First-principles data

Compound & Symmetry & System & Functional & Remark & VBM depth below vacuum [eV] \\
\hline
MgSiPAs (010) surface & #9 & 8.3 Å slab & HISS & - & 5.9 \\
CsNa$_{2}$H$_{2}$F (010) surface & #71 & 11.5 Å slab & HISS+SOC & - & 4.8 \\
tetragonal AgTaO$_{3}$ (100) surface & - & 5.5 Å slab & r2SCAN & - & 6.2 \\
Cs$_{4}$RbCuSb$_{2}$ (11$\bar{2}$0) surface & #166 & 12.7 Å slab & PBEsol & - & 2.1 \\
BaMgO2 & P4/nmm & (100) surface, 7.8 Å film & r2SCAN & - & 4.1 \\
CsScCdBr6 & P312 & (11-20) surface, 10.5 Å film & HISS & - & 8.1 \\
BaAuBiSe$_{3}$ (010) surface & #11 & 6.4 Å slab & PBEsol & doubtful: the cells may differ in a second way, such as a distortion that only some of them made, so their differences needn't come from the stated change & 4.4 \\
Sc$_{4}$C$_{2}$SSe (11$\bar{2}$0) surface & #187 & 3.4 Å slab & r2SCAN+SOC & - & 4.5 \\
CdSnS$_{2}$ (11$\bar{2}$0) surface & #186 & 9.9 Å slab & PBEsol & - & 5.3 \\
MgMnBi$_{2}$S$_{4}$Br$_{2}$ (010) surface & #12 & 7.8 Å slab & r2SCAN+rVV10 & not the ground state & 5.7 \\
Si$_{7}$C (100) surface & #121 & 10.3 Å slab & LDA & - & 5.0 \\
RaAg$_{2}$SiSe$_{4}$ (010) surface & #23 & 10.9 Å slab & PBEsol & - & 4.8 \\
Rb3LuF6 & C2/m & (010) surface, 13.1 Å film & HSE06 & - & 8.7 \\
InHBr (001) surface & #12 & 17.9 Å slab & LDA & - & 5.4 \\
CsKS (100) surface & #129 & 15.1 Å slab & HSEsol & - & 3.5 \\
Hg$_{3}$STe$_{2}$ (010) surface & #36 & 3.8 Å slab & TASK & - & 5.2 \\